Simulation summary

According to r2SCAN+D3(BJ), a neutral sulfur vacancy defect (VS) (site 3 of 4) in orthorhombic niobium tungsten molybdenum sulfide NbW2MoS8 (Pmm2) (24-atom cell) has an average outward displacement of the defect's nearest neighbors of -0.060 Å and a largest displacement of a host atom of 0.080 Å.
According to PBEsol, a neutral tellurium vacancy defect (VTe) (site 6 of 6) in triclinic cadmium mercury zinc telluride Cd3HgZn2Te6 (P1) (36-atom cell) has a computed widest DOS gap near the Fermi level EF of 1.025 eV and a computed E_LUMO − E_HOMO of 1.025 eV.
At the SCAN+rVV10 level, trigonal AsBa9Bi2O3 (P-3m1) shows a computed E_gap of 0.00 eV.
At the PBEsol level, rhombohedral actinium copper fluoride AcCuF6 (R-3m) (remark: without LO-TO splitting) shows a highest phonon wavenumber at q = 0 (without LO–TO splitting) of 529 cm⁻¹.
At the SevenNet-0 (machine-learned potential) level, a chlorine-on-sulfur substitution (ClS) (site 1 of 2) in monoclinic Ag2HgS3SeSn (Cm) (1 in 12) shows a substitution energy of -0.86 eV.
At the r2SCAN level, a manganese-on-titanium substitution (MnTi) (next to 1 Rh, 1 Ta and 9 Ti) in triclinic Ti-Ta-Rh compound Ti8Ta2Rh (P-1) (1 in 24) shows a unit-cell edge length a of 4.496 Å, a unit-cell parameter b of 5.346 Å, a unit-cell parameter c of 7.927 Å, an average distance from the impurity site to the 11 nearest atoms of 2.790 Å and a relative change in volume per atom of -1.437 %.
According to PBEsol, monoclinic yttrium indium selenide Y7In2Se3 (C2/m) has a density of states N(E) averaged over approximately EF ± 0.4 eV of 0.859 states/eV per atom.
According to PBEsol, a neutral indium vacancy defect (VIn) in tetragonal indium aluminum antimonide In2Al5Sb7 (I-4m2) (28-atom cell) (remark: doubtful) has a total magnetization of the cell of 0.247 μB and a largest single-site spin moment (m_max) of 0.021 μB.
At the PET-OMat-S (machine-learned potential) level, tetragonal B2C2Sr (P4/mbm) shows a lowest optical phonon frequency at Γ (imaginary shown as negative) of 118.4 cm⁻¹.
At the SOGGA level, orthorhombic lanthanum rhodium silicide LaRhSi2 (Cmcm) shows a density of states N(E) averaged over approximately EF ± 0.2 eV of 0.522 states/eV per atom.
According to PBEsol, a gadolinium-on-lanthanum substitution (GdLa) (site 3 of 3) in tetragonal Cu4La4O4SSe3 (P4mm) (1 in 8) has a total magnetization of the cell of 7 μB and a largest single-site spin moment (m_max) of 6.829 μB.
According to HSE06, monoclinic tin bismuth selenide SnBiSe3 (P21/m) has a density of states N(E) averaged over approximately EF ± 0.2 eV of 0.308 states/eV per atom.
At the r2SCAN+D3(BJ)-ATM level, a (010)-oriented surface of orthorhombic cadmium zinc oxide CdZnO2 (Pna21) (6.9 Å film) shows an ionization potential (IP) of 5.98 eV.
According to PET-OMat-S (machine-learned potential), a (11-20)-oriented surface of trigonal cobalt monoaluminide (P3m1) (5.3 Å film) has a γ_surf of 1.65 J/m^2.
At the PBEsol level, an indium-on-zinc substitution (InZn) (site 2 of 2) in triclinic cadmium mercury zinc selenide CdHgZn2Se4 (P1) (1 in 8) shows a substitution energy of 0.81 eV.
At the r2SCAN level, SrCa3Cu2Sb2 (P-4m2) (remark: doubtful: the gap is so narrow that the bands may be inverted) shows a harmonic mean of the directional hole effective masses of 0.051 mₑ.
At the LDA level, a neutral phosphorus vacancy defect (VP) (site 1 of 2) in tetragonal potassium sodium magnesium phosphide KNaMg2P2 (P4mm) (24-atom cell, from the pure elements) shows a formation energy E_f of 3.31 eV.
At the HSE06 level, the (11-20) surface of MoGeO2 (R-3m) (4.2 Å film) (remark: doubtful: it includes the strain energy of another functional's geometry) shows a γ_surf of 1.11 J/m^2.
At the HSE06 level, Nb substituting for Cu in stannite Cu2HgSiTe4 (I-42m) (1 in 8) (remark: doubtful: the moment doesn't fit the electron count, so bands are partly filled on this k-mesh) shows a computed widest DOS gap near the Fermi level EF of 0.229 eV, a computed E_LUMO − E_HOMO of 0.000 eV, a total magnetization of the cell of 1.006 μB and a largest single-site spin moment (m_max) of 0.752 μB.
According to HSE06, a tungsten-on-hafnium substitution (WHf) (next to 6 C) in trigonal CHfNZr (P3m1) (1 in 8) has a substitution energy of 1.60 eV.
At the PBEsol+D3 level, monoclinic cesium strontium tin selenide Cs2SrSn2Se4 (C2/m) shows a conduction-band effective mass of 0.33 mₑ.
According to HISS, a thin film exposing the (010) face of Co-Pt-Ni-Al compound Co2Pt2NiAl (about 7 Å thick (on the ordered crystal's own axes)) has a computed E_gap of 0.00 eV.
According to HSE06, a chlorine-on-tellurium substitution (ClTe) (next to 3 Cd and 1 Zn) in tetragonal cadmium zinc telluride Cd4ZnTe5 (I-4) (1 in 15) has a computed widest DOS gap near the Fermi level EF of 1.440 eV and a computed E_LUMO − E_HOMO of 0.000 eV. Measurements on Cd0.8Zn0.2Te (alloy, F-43m) find an optical gap of 1.57 eV (300 K, transmission cut-on energy, optical transmission).
According to LDA, a (010)-oriented surface of orthorhombic sodium indium oxide Na5InO4 (Pmmn) (7.6 Å film) has a CBM depth below vacuum of 2.53 eV.
According to PBEsol, Ga substituting for Al in Ta3Al2C (P4132) (1 in 8) has a substitution energy of 0.09 eV.
According to MACE-MPA-0 (machine-learned potential), monoclinic Ag2In2SeTe3 (C2) has an E_form of -0.35 eV/atom.
According to PBEsol, a (110)-oriented surface of cubic cesium rubidium iron fluoride Cs2RbFeF6 (Fm-3m) (6.5 Å film) has a CBM depth below vacuum of 3.36 eV.
According to PBEsol, hexagonal V-Pt compound VPt3 (P63/mmc) has a computed E_gap of 0.00 eV.
At the r2SCAN level, a (100)-oriented surface of orthorhombic zirconium cobalt silicide ZrCoSi3 (Cmmm) (5.7 Å film) shows a γ_surf of 1.98 J/m^2.
According to PBEsol, a neutral calcium interstitial (Ca_i) in orthorhombic calcium iridium oxide Ca2IrO4 (Cmmm) (28-atom cell, from the pure elements) has a formation energy E_f of -3.21 eV.
At the r2SCAN level, a (010)-oriented surface of orthorhombic GeMnNi (Pnma) (7.3 Å film) shows a γ_surf of 1.66 J/m^2.
At the MACE-MPA-0+D3(BJ) (machine-learned potential) level, a (110)-oriented surface of tetragonal BeCN2 (I-42d) (10.9 Å film) shows a γ_surf of 0.19 J/m^2.